4H-SiC, vacancy–arsenic defect pair (V_Si–As_Si), 4H polytype, charge -3, on the Si site with 4 C at 1.88 to 1.89 Å and the Si site with 4 C at 1.89 to 1.90 Å, atom: As with 4 C at 1.82 to 1.96 Å, part of the defect
functional: r2SCAN
As Bader charge q (ground state): 1.32 e

zinc-blende GaAs (F-43m), S on As's site next to Zn on Ga's site, charge 0, atom: As with 1 Zn at 2.43 Å and 3 Ga at 2.43 to 2.44 Å, 2.4 Å from the defect
functional: r2SCAN
As Bader charge q (ground state): -0.68 e
change in As Bader charge relative to the perfect crystal: -0.01 e